First-principles data

We ran r2SCAN on an In atom (neighbours O at 1.98, 2.06 and 2.09 Å; H at 1.90 Å; nearest metal Zn at 3.31 Å; 1.9 Å from the defect) at an O vacancy holding one H (charge 0; as H on metal; the missing O was bonded to 2 In, 1 Ga and 1 Zn; nearest metals Zn at 1.7 Å, Ga at 1.9 Å, In at 2.3 Å, In at 2.6 Å and In at 3.9 Å) in InGaZnO4 in a low-density amorphous state at 5.24 g/cm³ (remark: a learned potential made the glass; this form is never the stable one in HSE06) and found that its net s spin on the atom (in its PAW sphere) is 0.016 electrons, its net p spin on the atom (in its PAW sphere) is 0.028 electrons and its net d spin on the atom (in its PAW sphere) is 0.007 electrons.